Computed values

Calculations on a neutral missing rubidium atom (VRb) in ferroelectric RDP (32-atom supercell, elemental reference states) with r2SCAN meta-GGA yield a formation enthalpy of 5.90 eV.
With r2SCAN+D3(BJ)-ATM, we obtain for a neutral missing magnesium atom (VMg) (site 2 of 2) in Cd3 Hg1 Mg2 Te6 (space group P3m1) (36-atom supercell, elemental reference states) a formation enthalpy of 4.15 eV.
Calculations on a neutral Sc vacancy in Mg2ScAu4Al (space group R-3m) (32-atom cell, from the pure elements) with HSE06 hybrid DFT (remark: doubtful: it includes the strain energy of another functional's geometry) yield a formation enthalpy of 2.40 eV.
With r2SCAN meta-GGA, we obtain for a neutral scandium antisite on the palladium site (ScPd) (14-fold site) in Pd4 Rh1 Sc5 (space group P4/mmm) (40-atom supercell, elemental reference states) (remark: doubtful: a label or description may not fit the structure that was computed) a formation enthalpy of 2.62 eV.